First-principles data

Ti10AlGa in C2/m
functional: OFR2
electronic DOS in a window of about ±0.4 eV centered on the Fermi energy: 1.257 states/eV per atom